First-principles data

[DFT-LDA] Li₂CuRhO₄ (P2/m), point defect Au_Cu, 1 in every 4 substituted: density of states within about 0.4 eV of the Fermi level = 0.527 states/eV per atom, spin polarisation near the Fermi level = -12.73 %, net spin moment of the cell = 1.335 μB, largest spin moment on one atom = 0.406 μB
[r2SCAN meta-GGA] KNaLaNbO5 (P4/nmm), Mo substituting for Nb, 1 in 4: substitution energy = 3.10 eV
[DFT (PBEsol)] Pd5Ni2 (I4/mmm), Li substituting for Ni, 1 in 10: substitution energy = -0.41 eV
[r2SCAN meta-GGA] ordered In₀.₁₂₅Ga₀.₅Al₀.₃₇₅As (Pm), point defect Cd_Ga (site 4 of 4), 1 in every 16 substituted: lattice constant a = 7.031 Å, lattice constant b = 4.048 Å, lattice constant c = 13.47 Å, mean distance from the doped site to its 4 nearest neighbours = 2.608 Å, change in volume per atom = 0.574 %